DFT results

Si₆CSn₂Ge₃ (C2) (under biaxial strain of +1.6% in the (001) plane) was studied in HISS, where its calculated minimum direct energy gap equals 0.743 eV, its energy difference ΔE with respect to the unstrained lattice equals 6.451 meV/atom and its avg. in-plane stress (+ = tension) equals 3.120 GPa.
Within r2SCAN+SOC, Ge₃SbGaTe₆ (R3m) is found to have a DOS near EF (about ±0.4 eV) of 0.300 states/eV per atom.
ordered Cd₀.₅Hg₀.₅Se₀.₂₅S₀.₅Te₀.₂₅ (Pm) (-2% [010] uniaxial strain) was studied in r²SCAN, where its cell volume per atom equals 28.6 Å³/atom.
Within HSE, the aluminum tin telluride AlSnTe₃ (P3̄1m) (under biaxial strain of +2% in the (0001) plane) is found to have a calculated VBM–CBM gap of 0.76 eV.